Simulation summary

(001) wolframite-type NiWO₄ surface, 9.9-Å-thick slab; GGA-PBE; mean distance to the nearest neighbour 1.849 Å; distance between the film's outermost nuclei 10.07 Å; shortest distance between two atoms 1.719 Å
BiSbSe₃ [R3m], nanosheet, 2-layer; r2SCAN+rVV10 (remark: doubtful); electron affinity 5.1 eV
MgAl₃ [P6₃/mmc]; MEAM (force field); highest zone-centre vibration of the computed cell 301.9 cm⁻¹; energy of mixing from Mg and Al in the P63/mmc structure -12.12 meV/atom
(112̄0) TaCu surface [P6̄m2], 9.8-Å-thick slab; GGA-PBE; work function 3.7 eV
(010) Li₂MnO₂F surface [Cc], 4.4-Å-thick slab; LDA+U; net moment 0.7 μB/atom
InGaAl₄B₂P₈ [Pm]; PET-OMat-S (machine-learned potential); shear modulus (Hill average) 52.14 GPa; Young's modulus (Hill average) 130.8 GPa; highest zone-centre vibration of the computed cell 656.4 cm⁻¹; energy of mixing from GaAl2BP4 and InAl2BP4 in the Pm structure -10.54 meV/atom; Poisson's ratio (Hill average) 0.254; Vickers hardness (empirical estimate) 7.874 GPa
Cu₂AlInSn₂O₈ [C2/m]; GGA-PBEsol; volume 12 Å³/atom
Mn₂ZnAl [P4/mmm]; GGA-PBEsol (remark: without LO-TO splitting); top optical phonon 319 cm-1
BiSbSe₂Te [R3m], nanosheet, 2-layer; r2SCAN+D3(BJ); ionization energy 5.6 eV
(010) HfZrO₄ surface [Pc], 15.9-Å-thick slab; GGA-PBE; mean distance to the nearest neighbour 2.030 Å; distance between the film's outermost nuclei 15.46 Å; shortest distance between two atoms 1.995 Å
SnGeSSe [R3m]; GGA-PBEsol (remark: doubtful: it relaxed to a cell whose proportions differ from the given one's by over 8%); volume 23 Å³/atom
(001) Ni₃In₂Bi₂ surface [C2/m], 10.2-Å-thick slab; GGA-PBEsol; theoretical band gap 0.0 eV